compound & symmetry & case & theory & remark & result \\
\hline
hydrogenated silicon nitride glass (SiN:H, H atomic fraction 20%) represented by Si$_{44}$N$_{62}$H$_{26}$ & - & reaction Si-N + H2O → Si-OH + H-N of one molecule with one Si-N bond, at one 1.79 Å bond picked for a low transition state and for a low product, with the attacked Si bonded to 1 H and 3 N, and the leaving N to 1 H and 2 Si at angles of 109° and 136° to the bond & PBE0-D3(BJ) on r2SCAN+rVV10 geometries & not checked against measurements; the glass is a bond-switching model; includes a lasting rearrangement of the glass & encounter complex energy relative to the infinitely separated molecule and glass -0.69 eV \\
gaseous Zr(NMe2)(OH)⁻ & - & anion of: (dimethylamido)(hydroxo)zirconium & ωB97M-V//ωB97X-D3(BJ) & - & ground state multiplicity M 2 \\
hydroxylated monoclinic HfO$_2$($\bar{1}$11) with terminal and bridging OH coverages of 2.3 and 2.3 per nm², in which 0.8 OH per nm² have been replaced by Cl & - & periodic surface cell, 1.31 nm² in area & HSE06//r2SCAN+rVV10 & - & vacuum-level shift ΔE$_{vac}$ from the unmodified surface, with the slab-interior potential as reference -0.24 eV \\
Sr3Al2Ge2 & Immm & r2SCAN structure, axes a < b < c & HSE06 & - & ballistic conductance per unit area across the (111) plane 0.218 ×10¹⁵ S/m² \\
the gas-phase ion-pair formation e⁻ + PhCF3 → C7H5F2⁺ (SMILES F[C](F)c1ccccc1) + F⁻ + e⁻ & - & parent molecule: trifluoromethylbenzene & B2GP-PLYP-D3(BJ)//ωB97X-D3(BJ) & not checked against measurements & thermochemical threshold at 0 K 8.49 eV \\
OH⁻ formation from ReO$_2$(OH) by gas-phase DEA with loss of neutral ReO$_2$ & - & - & B2GP-PLYP-D3(BJ)//ωB97X-D3(BJ) & not checked against measurements & thermochemical threshold at 0 K 3.61 eV \\
rutile-type TiO$_2$–ZrO$_2$ superlattice with (110) interfaces & - & 1 and 1 cation planes in turn, stress-free, space group Pc, the ideal rutile cell's axes a ≤ b, single domain at 0 K and fixed strain & PBEsol & the same calculation in r2SCAN+rVV10 missed its lab check; the cell is polar, so this may be a frozen ferroelectric's response; undoped rutile TiO2 comes out much too soft & min. principal dielectric constant (static) 32.4; intermediate principal static dielectric constant 54.0; largest eigenvalue of the static dielectric tensor 98.7 \\
amorphous InGaZnO$_4$ generated with a cooling rate of 270 K/ps & - & O atom (bonded to 3 In and 1 Ga at 1.87 to 2.32 Å), quenched structure 8, no defects & r2SCAN with semicore states & such values missed their lab check; a learned potential made the glass & ¹⁷O quadrupolar coupling constant C_Q -2.73 MHz \\
Si(001) channel with La-doped HfO$_2$/SiO$_2$ as gate dielectric & - & Si atom (bonded to 3 Si at 2.35 to 2.42 Å; 0.0 Å from the defect's centre; 0.4 Å into the Si from the Si/SiO2 interface at the channel's lower face) at a Si dangling bond (backed by three Si) (charge -1; 0.4 Å into the Si from the Si/SiO2 interface at the channel's lower face) in a stack & PBEsol ΔSCF on HSE06 geometries & atoms' shifts narrowly missed their lab check; one small model of the interface; the frozen core made Si's shifts 12% too large in test molecules & Si 2p core-level shift relative to the mean binding energy inside defect-free Si -1.31 eV; ΔE$_{init}$(Si 2p) relative to the mean binding energy inside the defect-free Si -1.19 eV; Si 2p final-state shift, referenced to the mean peak position in the interior of the pristine Si -0.12 eV \\
bare W(110) surface & - & reaction HfCp(NMe2)3 → C11H22HfN3* + H* (by C-H scission; HfCp(NMe2)3 = (cyclopentadienyl)tris(dimethylamido)hafnium) at a full inhibitor layer of butyl(dimethylamino)dimethylsilane (bound by SiMe2(nBu)(NMe2) → SiC8H20N* + ½ H2; 2.0 per nm²), less one molecule per cell,, 1.48 nm² of surface per supercell & r2SCAN+rVV10 & - & transition-state Bader charge of the reacting C atom -0.56 e; transition-state Bader charge of the reacting H atom -0.18 e \\
bare Mo(110) surface & - & reaction Mo(NMe2)4 → C8H23MoN4* + H* (by C-H scission; Mo(NMe2)4 = tetrakis(dimethylamido)molybdenum), 1.12 nm² surface unit cell, gas-phase pressure of 10 Pa & transition-state theory on r2SCAN+rVV10 & this method missed its lab check on sticking probabilities; other bonds change too; with estimated vibrations & log10(k$_{rev}$/s⁻¹) at 250 °C -4.7; log10 of the fraction of impinging molecules that react at 250 °C 0.0 \\
Ti(cyclo[CCHCHCHCHCH])(C6H6) adsorbed on Si-terminated C54-TiSi2(111) precovered with 15.4 Si per nm² & - & 1.82 nm² cell & RPBE//rev-vdW-DF2 & the same calculation in rev-vdW-DF2 missed its lab check on clean surfaces; the surface itself rearranges; the layer rearranges into a lower form than its reference; the layer is metastable; it binds differently on the clean surface & change in adsorbate binding energy from the clean surface (positive = weakened, negative = strengthened) -0.71 eV \\
SF$_6$(ads) on TiN(111) with NH termination, one NH on every next nitrogen lattice site & - & coverage 1.08 per nm², reacted: split into SF4 (unbound) and 2 × F (on Ti), 2 S-F bonds opened & vdW-DF2 & not checked against measurements; an idealized termination; other products may be lower & reactive adsorption energy from the gas (negative if exothermic) -5.01 eV \\
Si & - & lattice vacancy paired with lithium at an interstitial site, N↑ − N↓ equivalent to 3 μB at q = 0 and 2 μB at q = -1 & HISS & the spin is unsure; this method missed its lab check & acceptor ionization energy (-1/0) 0.90 eV; trap depth E$_c$ − E$_t$ (-1/0) 0.51 eV \\
the gas-phase dissociation AsH2(CF3)⁻ → AsH(CF3) + H⁻ & - & - & ωB97M-V//ωB97X-D3(BJ) & not checked against measurements; the ion is at best metastable & ΔE of dissociation at 0 K 2.07 eV \\
gas-phase DEA reaction e⁻ + MoI → Mo⁻ + I & - & - & PBE0-D3(BJ)//ωB97X-D3(BJ) & not checked against measurements; includes a large, rough spin-orbit shift & thermochemical threshold at 0 K 2.25 eV \\
dissociative ionization of gaseous Al(NCO)$_2$ by electron impact to give Al(NCO) + NCO⁺ + 2 e⁻ & - & - & ωB97M-V//ωB97X-D3(BJ) & not checked against measurements & thermochemical threshold at 0 K 14.69 eV \\
wurtzite GaN & P63mc & S migration by the interstitial mechanism, path: the lowest for long-range travel within one plane, charge 0 & HSE06 & not checked against measurements & migration energy 1.28 eV \\
Rh & Fm$\bar{3}$m, #225 & brittle cleavage along a (111) sheet of Al solutes occupying Rh lattice sites, Al areal density 4.0 nm⁻², i.e. 1 per 4 in-plane primitive cells, uncharged cell, interlayer spacing 2.19 Å at the cut & RPBE on rescaled r2SCAN geometries & not checked against measurements & relaxed W$_{sep}$ (total for the two surfaces) 3.64 J m⁻² \\
4H-SiC & P63mc & interstitial As, in the lowest form on its migration path & PBEsol & not checked against measurements & min eig(P$_{ij}$), elastic dipole tensor, q = +3, E$_F$ − E$_{VBM}$ = 0 (positive for expansion) 27.5 eV; median eigenvalue of P$_{ij}$ for q = +3 and E$_F$ = E$_v$ (positive = lattice expansion) 35.5 eV; maximum eigenvalue of the elastic dipole tensor P$_{ij}$ for q = +3 and E$_F$ = E$_{VBM}$ (positive = expansive) 46.8 eV \\
gaseous PtI2 & - & name: platinum diiodide & CCSD(T)//ωB97X-D3(BJ) & not checked against measurements; includes a large, rough spin-orbit shift & vertical ionization energy 9.29 eV \\
Na atom dissolved interstitially in amorphous MgSiO$_3$ & - & electron chemical potential at midgap & r2SCAN & not checked against measurements; a learned potential made the glass & preferred charge state 1 e \\
pristine Ru(0001) & - & surface Ru atom (bonded to 9 Ru, and to C of the adsorbate; level with the adsorbate-free surface's top heavy atom; one of 3 alike) beside the adsorbed product of the step InMe3 → InMe2* + Me*, 0.99 nm⁻² coverage & r2SCAN on r2SCAN+rVV10 geometries & the product may have lower forms & Ru Bader charge (ground state) 0.06 e; Bader charge on core-ionised Ru, counting the hole's positive charge -0.22 e \\
clean InP(110) with adsorbed HBr & - & coverage 0.68 per nm², reacted: split into Br (on In) and H (on P), 1 Br-H bond opened & rev-vdW-DF2//r2SCAN+rVV10 & the same calculation in r2SCAN+rVV10 missed its lab check; other products may be lower & reactive adsorption energy from the gas (negative if exothermic) -1.43 eV \\